Simulation summary

Formula	Case	Theory	Result
gas-phase abstraction Rh(EtCp)(chd) + Br → Rh(cyclo[C(CH2CH2)CHCHCHCH])(chd) + HBr	chd: 1,3-cyclohexadiene	ωB97X-D3(BJ)	Hirshfeld stockholder charge on the first product's rhodium atom 0.33 e; newly formed Br–H bond distance in product 2 1.42 Å; Br-H Mayer BO (bond formed, product 2) 0.99; q(Br) (Hirshfeld, second product) -0.10 e
abstraction (EtCp)Rh(CO)2 + NH2 → Rh(cyclo[C(CHCH3)CHCHCHCH])(CO)2 + NH3 in the gas phase	-	ωB97X-D3(BJ)	Hirshfeld stockholder charge on the first product's rhodium atom 0.21 e; newly formed N–H bond distance in product 2 1.01 Å; N-H Mayer BO (bond formed, product 2) 1.00; q(N) (Hirshfeld, second product) -0.33 e